bixbyite indium(III) oxide (Ia-3, no. 206), N_O–V_In pair, charge +1, spin 1/2, on the In site with 6 O at a mean 2.19 Å, about C1 symmetry, nucleus: In with 5 O at 2.08 to 2.22 Å, 3.43 Å from the atom with the most spin by DD-PBE0 on HSE06 geometries (remark: this charge is never the stable one; the sign means little, as η is near 1) → indium-115 quadrupole coupling constant eQV_zz/h 145 MHz